We ran PBEsol on a free-standing 2D crystal of InI (indium iodide) and found that its ionization energy is 4.72 eV.

We ran rev-vdW-DF2 on a free-standing 2D crystal of BO2N (uniaxially strained in-plane by -1%, normal to a shortest lattice vector) (remark: doubtful) and found that its ionization energy is 7.83 eV.

We ran optB88-vdW on a free-standing 2D crystal of Al2SeS (+2% in-plane biaxial strain) and found that its ionization energy is 6.05 eV.

When a free-standing 2D crystal of CdBr2 (cadmium bromide) is calculated with PBEsol+D3, the ionization energy is 7.09 eV.

When a free-standing 2D crystal of GeO is calculated with MS2, the ionization energy is 5.86 eV.

We ran PBE+D3(BJ) on a free-standing 2D crystal of SnSSe (+3% in-plane biaxial strain) and found that its ionization energy is 6.35 eV.

When a free-standing 2D crystal of CoCl2 (cobalt chloride) (uniaxial strain of +2% parallel to the shortest primitive vector) is calculated with r2SCAN, the ionization energy is 7.00 eV.

We ran PBE on a free-standing 2D crystal of ZrTiSn2S8 (zirconium titanium tin sulfide) (+0.75% in-plane biaxial strain) and found that its ionization energy is 6.92 eV.

We ran HSE06 on a free-standing 2D crystal of HfSnS4 (hafnium tin sulfide) (lattice parameters set to TiSnS4 values) and found that its ionization energy is 6.99 eV.

When a free-standing 2D crystal of TlI (thallium iodide) is calculated with HSE06@PBE, the ionization energy is 5.79 eV.

We ran r2SCAN on a free-standing 2D crystal of CaSn3O4 (calcium tin oxide) (+3% in-plane biaxial strain) (remark: doubtful) and found that its ionization energy is 5.26 eV.

When a free-standing 2D crystal of SnMgO2 (tin magnesium oxide) (+1% in-plane biaxial strain) is calculated with PBE, the ionization energy is 5.00 eV.

We ran PBEsol on a free-standing 2D crystal of InNbN2Br2 (remark: doubtful) and found that its ionization energy is 6.00 eV.

When a sheet of BiSb3S6 (+0.8% biaxial strain in its plane) is calculated with HSE06, the ionization energy is 6.11 eV.

We ran HSE06@PBE on a sheet of Bi5SbSeTe8 (-1% biaxial strain in its plane) and found that its ionization energy is 5.46 eV.

When a free-standing 2D crystal of As4Se3S3 (uniaxial strain of -1% parallel to the shortest primitive vector) is calculated with PBE (remark: doubtful), the ionization energy is 5.60 eV.

We ran LDA on a sheet of PbCl2 (on the lattice of PbBr2) and found that its ionization energy is 7.29 eV.

When a sheet of WS2 is calculated with rSCAN, the ionization energy is 5.96 eV.

When a free-standing 2D crystal of PbO (lead oxide) (uniaxially strained in-plane by -3%, normal to a shortest lattice vector) is calculated with PBEsol, the ionization energy is 4.70 eV.

When a free-standing 2D crystal of BiSbTe3 (uniaxially strained in-plane by +1.5%, normal to a shortest lattice vector) is calculated with LDA, the ionization energy is 4.56 eV.

When a free-standing 2D crystal of Al2NCl (+0.75% in-plane biaxial strain) is calculated with PBEsol, the ionization energy is 5.40 eV.

We ran PBEsol on a free-standing 2D crystal of SnCdSe2 (tin cadmium selenide) (uniaxial strain of +0.75% parallel to the shortest primitive vector) (remark: doubtful) and found that its ionization energy is 5.45 eV.

We ran rev-vdW-DF2 on a free-standing 2D crystal of TiSnS4 (titanium tin sulfide) (lattice parameters set to ZrSnS4 values) and found that its ionization energy is 6.68 eV.

We ran PBEsol on a free-standing 2D crystal of W3MoSe8 (tungsten molybdenum selenide) (lattice parameters set to W3MoS8 values) and found that its ionization energy is 5.06 eV.

We ran PBEsol on a free-standing 2D crystal of ZrSnS4 (zirconium tin sulfide) and found that its ionization energy is 6.57 eV.

We ran PBE on a free-standing 2D crystal of AlNbAs2I2 (remark: doubtful) and found that its ionization energy is 5.64 eV.

When a free-standing 2D crystal of VS2 (vanadium sulfide) (+2% in-plane biaxial strain) is calculated with PBE, the ionization energy is 5.96 eV.

When a sheet of BiSbSeTe2 is calculated with r2SCAN (remark: doubtful), the ionization energy is 5.26 eV.

We ran PBEsol on a sheet of In2SeS (+2% biaxial strain in its plane) (remark: doubtful) and found that its ionization energy is 6.16 eV.

We ran PBE on a free-standing 2D crystal of WMoSe4 (tungsten molybdenum selenide) and found that its ionization energy is 5.21 eV.

We ran HSE06 on a free-standing 2D crystal of MnBi2Te4 (manganese bismuth telluride) and found that its ionization energy is 5.31 eV.

We ran PBE on a free-standing 2D crystal of WMoO6 (tungsten molybdenum oxide) (remark: doubtful) and found that its ionization energy is 8.73 eV.